Calculated properties

compound, space group, method, mean distance from Zr to its 6 nearest neighbours [Å]
ZrTiSiGe, Pm, r2SCAN meta-GGA, 2.763
Zr2GeSiO8, Pm, DFT (PBEsol), 2.067